{"compound": "palladium(II) selenide (PdSe)", "space_group": "R3m, #160", "system": "(11-20) surface plane, 5.3 Å thick", "method": "PET-MAD-S 1.6 (machine-learned potential)", "specific surface energy [J m⁻²]": 0.4}
{"compound": "In₅PAs₄(100) surface", "space_group": "I4/mmm, #139", "system": "4.0 Å thick", "method": "r2SCAN", "specific surface energy [J m⁻²]": 0.5}
{"compound": "W₄Nb(110) surface", "space_group": "C2/m, #12", "system": "8.5 Å thick", "method": "PET-OMat-S (machine-learned potential)", "specific surface energy [J m⁻²]": 3.3}
{"compound": "Cr2Co", "space_group": "I4/mmm", "system": "(101) surface, 9.4 Å film", "method": "PBEsol", "specific surface energy [J m⁻²]": 3.6}
{"compound": "AlCuGe(110) surface", "space_group": "F-43m, #216", "system": "8.1 Å thick", "method": "PBEsol", "specific surface energy [J m⁻²]": 1.1}
{"compound": "In₂ZnLa₃(110) surface", "space_group": "P4/mmm, #123", "system": "8.0 Å thick", "method": "HSE03+SOC", "remark": "doubtful: it includes the strain energy of another functional's geometry", "specific surface energy [J m⁻²]": 0.8}
{"compound": "Au₂Ca₂AsSb(11-20) surface", "space_group": "P3m1, #156", "system": "4.5 Å thick", "method": "SevenNet-0 (machine-learned potential)", "specific surface energy [J m⁻²]": 0.5}
{"compound": "GaInAg₂Se₂Te₂(100) surface", "space_group": "C2, #5", "system": "12.5 Å thick", "method": "PET-MAD-S 1.6 (machine-learned potential)", "specific surface energy [J m⁻²]": 0.5}
{"compound": "Mg₆Si₂N(111) surface", "space_group": "Fm-3m, #225", "system": "9.8 Å thick", "method": "LDA", "remark": "doubtful: it includes the strain energy of another functional's geometry", "specific surface energy [J m⁻²]": 0.9}
{"compound": "AlGa₅Mg₆(001) surface", "space_group": "Immm, #71", "system": "12.8 Å thick", "method": "MACE-MPA-0 (machine-learned potential)", "specific surface energy [J m⁻²]": 0.6}
{"compound": "In₄MgSr₅(110) surface", "space_group": "P4/mmm, #123", "system": "5.7 Å thick", "method": "PBEsol", "specific surface energy [J m⁻²]": 0.6}
{"compound": "BaCaBiBr", "space_group": "R-3m", "system": "(10-11) surface, 9.0 Å film", "method": "r2SCAN", "specific surface energy [J m⁻²]": 0.5}